{"formula": "Pb3GeO5", "sg": "P-43m", "xc": "AM05", "E_form [eV/atom]": -1.21}
{"formula": "Fe₆Ni₄PdPt₃", "sg": "P1, No. 1", "xc": "HSE06", "remark": "doubtful: it includes the strain energy of another functional's geometry", "E_form [eV/atom]": -0.30}
{"formula": "MgLa2CoCu", "sg": "P4/mmm", "xc": "MACE-MPA-0 (machine-learned potential)", "E_form [eV/atom]": 0.04}
{"formula": "CsHSb2MoO9", "sg": "P21/c", "xc": "mBEEF", "remark": "doubtful: it includes the strain energy of another functional's geometry", "E_form [eV/atom]": -1.73}
{"formula": "Ba₃Pb₄", "sg": "Immm, No. 71", "xc": "SCAN+rVV10", "remark": "doubtful: it includes the strain energy of another functional's geometry", "E_form [eV/atom]": -0.74}
{"formula": "Au₃SSe₃V", "sg": "R3m, No. 160", "xc": "PET-OMat-S+D3(BJ) (machine-learned potential)", "E_form [eV/atom]": -0.15}
{"formula": "CO₆Si₂", "sg": "C222, No. 21", "xc": "PBEsol", "E_form [eV/atom]": -2.18}
{"formula": "Ge5S2SeTe2", "sg": "C2/m", "xc": "OFR2", "remark": "doubtful: it includes the strain energy of another functional's geometry", "E_form [eV/atom]": -0.10}
{"formula": "MnSn2TaO8", "sg": "Imm2", "xc": "HSE06", "remark": "doubtful: it includes the strain energy of another functional's geometry", "E_form [eV/atom]": -2.05}
{"formula": "C₂GeSeZr₄", "sg": "P6̄m2, No. 187", "xc": "r²SCAN", "E_form [eV/atom]": -1.16}
{"formula": "KO₃Ru", "sg": "P2₁/c, No. 14", "xc": "r²SCAN", "remark": "doubtful: it includes the strain energy of another functional's geometry", "E_form [eV/atom]": -1.38}
{"formula": "MoNb₅Sn₂", "sg": "P4̄m2, No. 115", "xc": "r2SCAN+rVV10", "remark": "doubtful: it includes the strain energy of another functional's geometry", "E_form [eV/atom]": -0.23}
{"formula": "WB2", "sg": "R-3m", "xc": "HSE06", "E_form [eV/atom]": -0.35}
{"formula": "MnNi₇", "sg": "R3̄m, No. 166", "xc": "PET-OMat-S (machine-learned potential)", "E_form [eV/atom]": -0.06}
{"formula": "CrN₄NbTi₂", "sg": "R3m, No. 160", "xc": "MACE-MPA-0 (machine-learned potential)", "E_form [eV/atom]": -1.23}
{"formula": "CaPd₈Sn₄Sr", "sg": "I422, No. 97", "xc": "PBEsol", "E_form [eV/atom]": -0.68}
{"formula": "Ca₂O₄Ti", "sg": "P4₁22, No. 91", "xc": "N12", "remark": "doubtful: it includes the strain energy of another functional's geometry", "E_form [eV/atom]": -3.00}
{"formula": "Mg₂Pb₄Se₅Te", "sg": "P3̄m1, No. 164", "xc": "vdW-DF3-opt2", "E_form [eV/atom]": -0.72}
{"formula": "RuPdP", "sg": "F-43m", "xc": "PBEsol", "E_form [eV/atom]": -0.53}
{"formula": "Pb6Si3C", "sg": "R3m", "xc": "rMS-RPBEl", "remark": "doubtful: it includes the strain energy of another functional's geometry", "E_form [eV/atom]": 0.73}
{"formula": "Co₈Pt", "sg": "I4/mmm, No. 139", "xc": "r²SCAN", "remark": "doubtful: it includes the strain energy of another functional's geometry", "E_form [eV/atom]": -0.03}
{"formula": "BaCa₂OP₂Sr", "sg": "I4mm, No. 107", "xc": "MACE-MPA-0+D3(BJ) (machine-learned potential)", "E_form [eV/atom]": -1.79}
{"formula": "InTi₈", "sg": "I4/mmm, No. 139", "xc": "mBEEF", "remark": "doubtful: it includes the strain energy of another functional's geometry", "E_form [eV/atom]": -0.07}
{"formula": "Ag₁₀AlAu₂In₃", "sg": "Pmmm, No. 47", "xc": "r²SCAN", "E_form [eV/atom]": -0.06}
{"formula": "CdCl₆Si", "sg": "R3̄, No. 148", "xc": "r²SCAN", "E_form [eV/atom]": -1.15}
{"formula": "Na₂NbO₄Tl", "sg": "I4̄2m, No. 121", "xc": "MACE-MPA-0+D3(BJ) (machine-learned potential)", "E_form [eV/atom]": -2.08}
{"formula": "Cr₂HfN₅Ti₂", "sg": "R3̄m, No. 166", "xc": "BEEF-vdW", "remark": "not the ground state", "E_form [eV/atom]": -1.15}
{"formula": "C7H5BrO2", "sg": "P21", "xc": "r2SCAN+D3(BJ)", "E_form [eV/atom]": -0.25}
{"formula": "Ag₂BaSSe₃Ti", "sg": "Cm, No. 8", "xc": "PBEsol", "E_form [eV/atom]": -0.94}
{"formula": "Br₂NaO₄Sb₃", "sg": "Amm2, No. 38", "xc": "LDA", "E_form [eV/atom]": -1.59}
{"formula": "Ag₂In₂STe₃", "sg": "C2, No. 5", "xc": "PBEsol", "E_form [eV/atom]": -0.26}
{"formula": "LaAgGa2Al", "sg": "I-4m2", "xc": "r²SCAN", "E_form [eV/atom]": -0.58}